Computed values

| Formula | Space group | Case | Functional | Result |
|---|---|---|---|---|
| GaAlN2 | Pmn21 | -3% biaxial strain in the (001) plane | PBEsol | E(ε) − E(0) 29.81 meV per atom; average in-plane stress (tensile positive) -14.79 GPa |
| 1T-titanium disulfide | - | shear strain of +1.12% between the [11$\bar{2}$0] and [1$\bar{1}$00] directions | r2SCAN+D3(BJ) | E(ε) − E(0) 0.474 meV per atom; shear stress 0.695 GPa |
| diamond (carbon) | - | shear strain of +3.38% between the [001] and [110] directions | PET-OMAD-S (machine-learned potential) | E(ε) − E(0) 10.76 meV per atom; shear stress 18.67 GPa |
| rhombohedral YAl$_3$O$_6$ | R3 | ε_[0001] = +0.75%, uniaxial | WC | E(ε) − E(0) 0.458 meV per atom; longitudinal stress in uniaxial tension (+) or compression (−) 2.012 GPa |